{"compound": "NiCo2SnO6", "space_group": "Pc", "method": "r2SCAN+U+rVV10", "net magnetic moment μ [μB/atom]": 0.00}
{"compound": "HoMnPS", "space_group": "C2/m, #12", "method": "r2SCAN+rVV10", "remark": "4f moments left out", "net magnetic moment μ [μB/atom]": 0.00}
{"compound": "InGeSi", "space_group": "P-3m1, #164", "method": "r²SCAN", "net magnetic moment μ [μB/atom]": 0.00}
{"compound": "BaFe4O7", "space_group": "C2/c, #15", "method": "r2SCAN+U", "net magnetic moment μ [μB/atom]": 0.00}
{"compound": "phosphorus(V) nitride", "space_group": "Pna21, #33", "method": "r²SCAN", "net magnetic moment μ [μB/atom]": 0.00}
{"compound": "AuSe2", "space_group": "P-3m1", "method": "optB86b-vdW", "net magnetic moment μ [μB/atom]": 0.00}
{"compound": "NiV2O4", "space_group": "Imma, #74", "method": "r2SCAN+U", "net magnetic moment μ [μB/atom]": 0.29}
{"compound": "Cu2HfRuS5", "space_group": "Pmn21, #31", "method": "r2SCAN+rVV10", "remark": "the magnetic order is undecided", "net magnetic moment μ [μB/atom]": 0.00}